DFT results

We ran r2SCAN ΔSCF on r2SCAN+rVV10 geometries on an F atom (bonded to 3 Ta of the surface; one of 5 alike) of reacted SF6 (split into FS (on Ta) and 5 × F (on Ta)) on bare Ta(110) (coverage 0.81 per nm²) (remark: not checked against measurements; other products may be lower) and found that its ΔBE(F 1s) vs. F bonded to S in SF$_{6}$(g) (adsorbate-free surface work function Φ added) is -4.50 eV, its F 1s BE shift, initial-state part (adsorbate-free surface WF added, reference: F bonded to S in gas-phase SF$_{6}$) is -0.56 eV and its F 1s BE shift due to final-state effects, referenced to F bound to S in SF$_{6}$ vapor (WF of the adsorbate-free surface added to the BE) is -3.94 eV.

When an F atom (bonded to C; one of 3 alike) of intact adsorbed CF4 on beta-Si$_{3}$N$_{4}$ (0001) (clean surface) (coverage 0.67 per nm²) is calculated with HSE06 ΔSCF on r2SCAN+rVV10 geometries (remark: not checked against measurements; the surface is metastable, as it has a lower form; at best metastable, as a reacted form is lower; less sure, as electrons probably drifted into a level that the hole pulls down), the F 1s binding energy shift relative to F bonded to C in gas-phase CF$_{4}$ is 0.40 eV.

When the F$_{O}$–Y$_{Zr}$ center in m-zirconium dioxide (charge 0, on the O site with 3 Zr at 2.05 to 2.16 Å, atom: F with 2 Zr at 2.13 to 2.27 Å, 1 Y at 2.24 Å and 4 O at 2.51 to 2.76 Å, part of the defect) is calculated with HSE06 ΔSCF on r2SCAN geometries (remark: such values missed their lab check, which had only other elements), the F 1s XPS chemical shift vs. F on the O site (q = +1) is -0.26 eV.

When an F atom (bonded to C) of intact adsorbed CF2 on hydroxylated monoclinic HfO2(-111), with 2.3 terminal OH and 2.3 bridging OH per nm² (coverage 0.76 per nm²) is calculated with r2SCAN ΔSCF on r2SCAN+rVV10 geometries (remark: not checked against measurements; at best metastable, as a reacted form is lower; a bond of the surface opens), the F 1s binding energy shift relative to F bonded to C in gas-phase CF$_{2}$ is -4.23 eV, the initial-state contribution to the F 1s core-level shift relative to F bonded to C in gas-phase CF$_{2}$ is -2.21 eV and the final-state component ΔE$_{final}$ of the F 1s shift from F bonded to C in CF$_{2}$ gas is -2.02 eV.

When the F$_{O}$–Y$_{La}$ center in hexagonal lanthana (#164) (charge +1, on the O site with 6 La at 2.73 Å, atom: F with 5 La at 2.76 to 2.85 Å, 1 Y at 2.86 Å and 6 O at 3.01 to 3.12 Å, part of the defect) is calculated with PBEsol ΔSCF on r2SCAN geometries (remark: such values missed their lab check, which had only other elements), the F 1s XPS chemical shift vs. F on the O site (q = +1) is -0.12 eV.

When an F atom (in C5HCuF6O2; bonded to C; one of 6 alike) of the adsorbed product of the step Si-H* + Cu(hfac)2 → Si-Cu(hfac)* + Hhfac on hydrogen-passivated Si(100)-2×1 surface with a single H on every dimer atom (coverage 0.85 per nm²) is calculated with r2SCAN ΔSCF on r2SCAN+rVV10 geometries (remark: not checked against measurements; the product may have lower forms), the F 1s binding energy shift relative to F bonded to H in gas-phase HF is -1.60 eV, the initial-state contribution to the F 1s core-level shift relative to F bonded to H in gas-phase HF is 1.03 eV and the final-state component ΔE$_{final}$ of the F 1s shift from F bonded to H in HF gas is -2.63 eV.

When an F atom (bonded to Al of the surface) of reacted BF3 (split into BF2 (on Al and N) and F (on Al)) on clean AlN(10$\bar{1}$0) slab (coverage 1.08 per nm²) is calculated with PBEsol ΔSCF on r2SCAN+rVV10 geometries (remark: not checked against measurements; other products may be lower), the F 1s binding energy shift relative to F bonded to B in gas-phase BF$_{3}$ is -5.52 eV.

We ran RPBE ΔSCF on r2SCAN+rVV10 geometries on an F atom (in C4F5; bonded to C; F-C 1.37 Å; one of 4 alike) of reacted hexafluorobutadiene (split into F (on Ir) and C4F5 (on Ir and O)) on (2×2) phase of fcc-site O on Ir(111) at 1/4 ML coverage (coverage 0.98 per nm²) (remark: not checked against measurements; other products may be lower) and found that its core-level F 1s binding-energy shift (relative to F bonded to C in gaseous C4F6, a weighted mean over 6 such atoms, after adding the adsorbate-free surface's work function) is -3.39 eV.

We ran HSE06 ΔSCF on r2SCAN+rVV10 geometries on an F atom (in F3Si; bonded to Si, and to Ti of the surface) of reacted SiF4 (split into F3Si (on O and Ti) and F (on Ti)) on bare anatase TiO2(101) (coverage 0.86 per nm²) (remark: not checked against measurements; other products may be lower) and found that its F 1s binding energy shift relative to F bonded to Si in gas-phase SiF$_{4}$ is -1.78 eV.